Q: What does r2SCAN+rVV10 give for the reaction O-SiH3* + MeNH2 → O-SiH2(NHMe)* + H2 (co-reactant's ligand exchange; following O-H* + SiH3(NiPr2) → O-SiH3* + HNiPr2; the grafted Si is bonded to one O of the surface) on (101) face of α-cristobalite (SiO2) bearing 4.9 single silanols (≡Si–OH) per square nanometre (simulation cell of area 1.63 nm²) (remark: this method missed its lab check on barriers; a higher saddle may lie on the way)?
A: The transition-state energy above the adsorbed reactants is 1.25 eV, the saddle-point energy relative to the reactant asymptote is 0.35 eV and the reverse barrier from the adsorbed products is 1.25 eV.